DFT results

Calculations on Ge on Al's site next to Sc on Al's site in wurtzite AlN (space group P63mc) (charge -1) with r²SCAN (remark: such values missed their lab check) yield a ΔE_B(N 1s) w.r.t. perfect bulk (initial-state approx., 1 atom, 2.0 Å from defect center) of -2.09 eV, a ΔE_B(N 1s) w.r.t. perfect bulk (initial-state approx., 1 atom, 2.3 Å from defect center) of -0.32 eV, a N 1s binding-energy shift from the defect-free crystal in the initial-state approximation (average of 2 atoms 2.6 Å from the defect center) of -0.68 eV, a N 1s binding-energy shift from the defect-free crystal in the initial-state approximation (average of 2 atoms 3.0 Å from the defect center) of 0.08 eV, a ΔE_B(N 1s) w.r.t. perfect bulk (initial-state approx., 1 atom, 3.4 Å from defect center) of -1.04 eV and a N 1s binding-energy shift from the defect-free crystal in the initial-state approximation (average of 2 atoms 4.2 Å from the defect center) of -1.04 eV.